B–N bond cleavage in adsorbed BN on Ir(211), leaving B* and N* / rev-vdW-DF2 (remark: the barrier may be too low, as DFT didn't follow the whole path) / length of the breaking B-N bond in the transition state 2.38 Å / magnitude of the imaginary vibrational wavenumber at the saddle point, slab kept rigid 165 cm-1 / q_Bader(ads) at the TS -0.32 e / ZPE correction to the forward barrier -0.03 eV
B–N bond cleavage in adsorbed BN, leaving B* and N*, on CoSi₂(111) with Si termination / rev-vdW-DF2 (remark: the saddle has no imaginary mode on a rigid slab) / length of the breaking B-N bond in the transition state 2.68 Å / q_Bader(ads) at the TS -2.79 e / ZPE correction to the forward barrier -0.05 eV